Calculated properties

| Crystal | Symmetry | System | Theory | Substitution energy [eV] |
|---|---|---|---|---|
| hP12-tungsten diboride | - | O<sub>B</sub> center (site 3 of 3), 1 in 32 | DFT-PBEsol | 3.94 |
| iridium cobalt nickel silicide (IrCo<sub>2</sub>NiSi<sub>4</sub>) | No. 6 | Cu<sub>Co</sub> center (site 1 of 2), 1 in 8 | DFT-PBEsol | 1.18 |